Calculations on a titanium substitutional on hafnium in CaHfIr intermetallic (P4/nmm, no. 129) (substitution level 1/8) with r²SCAN+SOC yield a substitutional energy of 0.17 eV.
With GGA-PBEsol, we obtain for substitutional copper in hcp gold (substitution level 1/36) (remark: doubtful) a substitutional energy of -0.02 eV.
With r²SCAN, we obtain for the (001) surface plane of V2Ru intermetallic (Cmcm, no. 63) (t_film = 8.4 Å) a work function φ of 4.77 eV.
With r²SCAN, we obtain for the (110) surface plane of Cu2SnSSe2 (Cmc2_1, no. 36) (t_film = 5.9 Å) a calculated band gap Eg of 0.65 eV.